Calculated properties

TaRu3RhAl3 in #38 / GGA-PBEsol / ρ(300 K) 10.9 μΩ-cm
Ni3Sb in #194 / r2SCAN meta-GGA / ρ(300 K) 17.4 μΩ-cm
MgNi2AuN in #123 / GGA-PBEsol / ρ(300 K) 31.5 μΩ-cm
W2InSi3 in #99 / GGA-PBEsol / ρ(300 K) 32.8 μΩ-cm